Formula & Space group & System & Method & Remark & Result \\
\hline
Ni₅Rh₂Co₄ & P1 & - & r2SCAN & - & density of states within about 0.4 eV of the Fermi level 0.940 states/eV per atom; spin polarisation near the Fermi level -66.19 %; largest spin moment on one atom 2.073 μB; energy of mixing from Rh6Ni5 and Co6Ni5 in the P-1 structure -7.669 meV/atom \\
Sn₂AgAs₃(010) & Cc & thickness t = 6.4 Å & HISS & doubtful: it includes the strain energy of another functional's geometry & surface energy 0.6 J/m2 \\
Cd₂Sr₃P₄ & C2/m & C on the P site (C_P) (8-fold site), on 1 of 16 sublattice sites & r2SCAN+D3(BJ)-ATM & - & net spin moment of the cell 1 μB; largest spin moment on one atom 0.284 μB \\
Ni₅O₈ & C2/m & - & vdW-DF2 & not the ground state & density of states within about 0.4 eV of the Fermi level 0.291 states/eV per atom; spin polarisation near the Fermi level -29.21 %; largest spin moment on one atom 1.401 μB \\
Zn₃SSe₂(100) & I4̄m2 & thickness t = 7.8 Å & r2SCAN+D4 & doubtful: it includes the strain energy of another functional's geometry & surface energy 0.5 J/m2 \\
Al₅GaN₅P & Cm & neutral N vacancy (V_N) (site 5 of 5), pure-element reservoirs, 36-atom supercell & MACE-MPA-0 (machine-learned potential) & - & formation energy 4.7 eV \\
Ba2AuSe & Pmmn & (010) surface, 13.1 Å film & PBEsol & - & mean distance to the nearest neighbour 3.203 Å; distance between the film's outermost nuclei 9.825 Å; shortest distance between two atoms 3.156 Å \\
AlPt₂ScCa & I4̄m2 & neutral antisite Al on the Sc sublattice (Al_Sc), pure-element reservoirs, 25-atom supercell & SOGGA & doubtful: it includes the strain energy of another functional's geometry & formation energy 0.2 eV \\
WNb₃SeTe₇ & Cm & neutral Te vacancy (V_Te) (site 3 of 7), 36-atom simulation cell & TM & - & density of states within about 0.4 eV of the Fermi level 0.764 states/eV per atom \\
PbSn₇Pd₇ & Pm & - & PET-MAD-S 1.6 (machine-learned potential) & - & formation energy -0.4 eV/atom \\
AgAuZr₂(110) & P4mm & thickness t = 9.8 Å & r2SCAN & - & mean distance to the nearest neighbour 2.826 Å; distance between the film's outermost nuclei 7.603 Å; shortest distance between two atoms 2.754 Å \\
Ta2NbMoS8 & Pmm2 & Br substituting for S (next to 2 Mo and 1 Ta), 1 in 16 & r2SCAN+D3(BJ) & - & substitution energy -0.1 eV \\
K2MnSe2 & Ibam & neutral K interstitial, 30-atom cell & PBEsol & not the ground state & largest shift of a host atom 0.539 Å \\
CoLa₄Cl₅ & C2/m & - & PBEsol & - & calculated band gap 0.0 eV \\
GaCoGe(110) & F4̄3m & thickness t = 11.8 Å & HSE06 & doubtful: it includes the strain energy of another functional's geometry & surface energy 1.3 J/m2 \\
Mo₃NbS₂Se₆ & P6̄m2 & Te on the Se site (Te_Se) (site 3 of 3), on 1 of 18 sublattice sites & HSE06+D3(BJ) & - & density of states within about 0.4 eV of the Fermi level 0.158 states/eV per atom \\